| Compound | Space group | System | Functional | Remark | Result |
|---|---|---|---|---|---|
| Ti2Ni3Cu | P-3m1 | neutral Cu vacancy, 36-atom cell | DFT-r2SCAN | - | average outward breathing displacement of the defect's nearest neighbours -0.001 Å; greatest distance moved by any host atom 0.325 Å |
| Hf3Ti3C2N4 | #156 | Hf-site Zr (site 3 of 3), on 1 of 12 sublattice sites | MACE-MPA-0 (machine-learned potential) | - | substitution energy 0.4 eV |
| Ce2U2B3C5 | #25 | - | DFT-HSE06 | doubtful: it includes the strain energy of another functional's geometry | ΔE_mix vs. Pmm2 U4B3C5 and Pmm2 Ce4B3C5 -9.282 meV/atom |
| V4Mo4Cr (110) surface | #139 | t_film = 12.8 Å | DFT-r2SCAN | - | surface formation energy 2.8 J/m2 |
| HfSn2S4Se2 | #12 | free-standing 2D crystal, N = 3 layers | r2SCAN+D3(BJ) | - | computed E_gap 0.8 eV |
| ZrSnS3Se | #31 | free-standing 2D crystal, N = 5 layers | HISS+SOC | doubtful | EA 6.0 eV |
| Rb2Co2NiS4 | #69 | Ni-site Pd, on 1 of 4 sublattice sites | r2SCAN+rVV10 | - | total spin moment ms of the cell 8 Bohr magnetons; largest single-site spin moment (m_max) 1.039 Bohr magnetons |
| NbMn8Ru3 | #156 | - | HSEsol | - | electronic density of states near the Fermi level (within about 0.4 eV) 0.728 states/eV per atom |